compound	symmetry	system	theory	remark	E_f [eV]
La6P2Se3S	C2/m	neutral Se vacancy, site 4i at 0.33 0 0.67, Se-rich	r2SCAN+rVV10	-	5.13
CrB-type calcium monosilicide	-	neutral Si vacancy, under silicon-rich conditions	r²SCAN	-	1.91
inverse perovskite Sc3InN	-	neutral N vacancy, under nitrogen-rich conditions	r²SCAN	-	5.30
zinc monosulfide	No. 156	neutral S vacancy, 1a site (0, 0, 0.45), S-rich conditions	r²SCAN	-	4.00
Y6Zn23P	No. 225	neutral Y vacancy, under yttrium-rich conditions	r²SCAN	-	3.34
Ca2Ti3O8	C2/m	neutral O vacancy, site 4i at 0.1 0 0.41, O-rich	r²SCAN	-	6.00
Sr8Cu3In4N5	Immm	neutral Cu vacancy, site 2a at 0 0 0, Cu-rich	r²SCAN	-	0.65
ScCr6Ge6	No. 38	neutral Sc vacancy, under scandium-rich conditions	r²SCAN	-	2.96
ordered W0.5Mo0.5O3	No. 38	neutral O vacancy, 4e site (0.5, 0.24, 0.34), under O-rich conditions	r²SCAN	-	2.70
Ti4C3N	No. 221	neutral N vacancy, under nitrogen-rich conditions	r²SCAN	-	3.03
alpha-barium fluorozirconate	-	neutral F vacancy, 4e site (0.43, 0.6, 0.86), under F-rich conditions	r²SCAN	-	6.21
PbSb2O6-type strontium metaantimonate	-	neutral Sr vacancy, under strontium-rich conditions	r²SCAN	-	13.21
BaMg2P2	No. 164	neutral P vacancy, under phosphorus-rich conditions	r2SCAN+rVV10	-	3.93
MoFe4Al3	No. 123	neutral Al vacancy, 1d site (0.5, 0.5, 0.5), under Al-rich conditions	r²SCAN	ends as Fe on Al's site beside a vacancy of Fe	1.62
KAlH4P4O14	P-1	neutral P vacancy, site 2i at 0.32 0.24 0.32, P-rich	r2SCAN+rVV10	-	10.66
BaZnPF	P4/nmm	neutral Zn vacancy, Zn-rich	r²SCAN	-	2.08
Sn2MoO6	No. 136	neutral Sn vacancy, under tin-rich conditions	r2SCAN+U	-	4.49
beta-LiErO2	-	neutral Er vacancy, under erbium-rich conditions	r²SCAN	ends as another defect, in which one Li atom has moved into the empty site	13.28
Li4Al3Ge3O12I	P-43n	neutral O vacancy, O-rich	r²SCAN	-	4.51
Ca3La3(BO3)5	No. 186	neutral Ca vacancy, under calcium-rich conditions	r²SCAN	-	9.79
Mg3TeSe2	No. 9	neutral Te vacancy, under tellurium-rich conditions	r2SCAN+rVV10	-	3.86
Al2SiS	No. 122	neutral S vacancy, under sulfur-rich conditions	r²SCAN	-	4.31
PuTcB2	No. 62	neutral Pu vacancy, under plutonium-rich conditions	r²SCAN	-	3.90
forsterite (dimagnesium silicate)	-	neutral Mg vacancy, 4a site (0, 0, 0), Mg-rich conditions	r²SCAN	-	9.51